Calculated properties

According to r2SCAN, LaAuSi [P-6m2] has an average interband ε₂ between 800 and 2500 nm of 28.